DFT results

Mo<sub>4</sub>TiS<sub>8</sub>Se<sub>2</sub>, rhenium on the molybdenum site (Re<sub>Mo</sub>) (site 2 of 4) in a sheet, 1 in every 8 substituted by DFT (r2SCAN) -> calculated largest E<sub>g</sub> near the Fermi energy 0.863 eV, calculated gap between the highest occupied and lowest unoccupied levels 0.000 eV